- baddeleyite-type hafnium oxide, Cr$_{Hf}$ center, charge +1, spin 1/2, about C1 symmetry, nucleus: Hf with 7 O at 2.02 to 2.25 Å, 3.1 Å from the atom with the most spin: PBEsol on HSE06 geometries (remark: hardly checked against measurements for such a metal; the isotropic part lacks core polarization) isotropic ¹⁷⁷Hf hyperfine coupling a 38.1 MHz, axial ¹⁷⁷Hf hyperfine coupling b (A∥ = a + 2b) 2.30 MHz